Calculated properties

Q: What does DFT (r2SCAN) give for BaAu3Sn (P4/nmm)?
A: The states at Fermi level with spin-orbit coupling is 0.45 per eV per atom.

Q: What does DFT (r2SCAN) give for SrAu3Sn2 (C2/m)?
A: The states at Fermi level with spin-orbit coupling is 0.30 per eV per atom.

Q: What does DFT (r2SCAN) give for UNi4Zn (F-43m)?
A: The states at Fermi level with spin-orbit coupling is 1.07 per eV per atom.

Q: What does DFT (r2SCAN) give for Tl2Ni2US4 (C2/m)?
A: The states at Fermi level with spin-orbit coupling is 0.52 per eV per atom.

Task: estimate the DFT (r2SCAN) result for ScPtGa2 (Cmcm).
Answer: states at Fermi level with spin-orbit coupling 0.35 per eV per atom

Task: estimate the DFT (r2SCAN) result for ordered Sr0.5Ca0.5AuIn2 (Amm2).
Answer: states at Fermi level with spin-orbit coupling 0.30 per eV per atom

Q: What does DFT (r2SCAN) give for RhUS3 (Pnma)?
A: The states at Fermi level with spin-orbit coupling is 0.45 per eV per atom.

Task: estimate the DFT (r2SCAN) result for Y2NbPt3Si4 (P-4m2).
Answer: states at Fermi level with spin-orbit coupling 0.39 per eV per atom and cohesive energy with spin-orbit coupling 5.89 eV/atom